DFT results

CdCo4Si3 (R3, no. 146) was studied in r²SCAN, where its magnetic moment equals 0.28 μB/atom.
Within GGA-PBEsol, a V_Ba⁰ center (site 1 of 2) in WBaN3 (P1, no. 1) (cell size N_atoms = 30) (remark: doubtful: the cell isn't fully relaxed) is found to have a net spin moment of the cell of 0.004 μB and a largest spin moment on one atom of 0.174 μB.
A Hf_Ti center (site 1 of 3) in Ni3Ti4 (R-3, no. 148) (1 out of 16) was studied in r²SCAN, where its lattice constant a equals 11.42 Å, its lattice constant c equals 5.186 Å, its mean distance from the doped site to its 14 nearest neighbours equals 2.853 Å and its change in volume per atom equals 1.437 %.
Within optB88-vdW, the (010) facet of SnIn2PdPt2Y3 (Amm2, no. 38) (t_film = 6.6 Å) is found to have a calculated band gap of 0.00 eV.
Within r2SCAN+SOC, the (100) facet of MoTa (C2/m, no. 12) (t_film = 4.0 Å) (remark: doubtful: it includes the strain energy of another functional's geometry) is found to have a surface energy of 3.12 J/m2.
A sheet of FeGeOSe (Pca21, no. 29) (2 monolayers) was studied in r2SCAN+rVV10 (remark: not the ground state; doubtful: the cells may differ in a second way, such as a distortion that only some of them made, so their differences needn't come from the stated change), where its ionization potential equals 4.65 eV.
The (11-20) facet of InCdTlBr6 (P312, no. 149) (t_film = 3.5 Å) was studied in DFT-LDA, where its electron affinity equals 3.69 eV.
Within r2SCAN+D3(BJ)-ATM, a Ga_Si center (12-fold site) in Ti10Si7 (P-31m, no. 162) (1 out of 14) is found to have a substitution energy of 0.84 eV.
The (110) facet of Rh4MnHf5 (P4/mmm, no. 123) (t_film = 6.8 Å) was studied in GGA-PBEsol, where its magnetic moment equals 0.17 μB/atom.
Experimentally, undoped MgSiO3 (enstatite, Pbca) has a band gap of 8.8 eV (300 K, normal-incidence specular reflectance). Within HSE, a Pt_Mg center in akimotoite (MgSiO3) (1 out of 8) is found to have a calculated widest gap near the Fermi level of 3.258 eV, a calculated gap between filled and empty levels of 3.258 eV, a net spin moment of the cell of 2 μB and a largest spin moment on one atom of 1.315 μB.
The (001) facet of Tl6SePo2 (C2/m, no. 12) (t_film = 8.2 Å) was studied in HSE, where its calculated band gap equals 0.32 eV.
Within PET-OMat-S (machine-learned potential), the (11-20) surface of LaIrNi2 (R3m) (6.3 Å film) is found to have a surface energy of 1.50 J/m2.